| Formula | Case | Functional | Remark | Result |
|---|---|---|---|---|
| Al substituting for one Si atom in the top layer of Si/Ti-terminated TiSi(210) | axes b < c < a | RPBE on rescaled rev-vdW-DF2 geometries | the same calculation in rev-vdW-DF2 missed its lab check on pure metals | substitutional energy of Al at the Si site (μ_Al and μ_Si from the pure solids) 1.06 eV; impurity segregation energy, E(this site) − E(same site type 5.0 Å deep) 0.17 eV |
| wurtzite GaN with 50% Sc on the cation sublattice | (0001) layer under equibiaxial strain of 0%, one Ga₂₄Sc₂₄N₄₈ special quasi-random cell, domain-wall-free polarity inversion through the h-BN-like layered structure | LDA | not checked against measurements | barrier height for polarization switching 146.3 meV per formula unit; energy difference between the reversed and initial states at fixed dopant positions 1.8 meV per formula unit |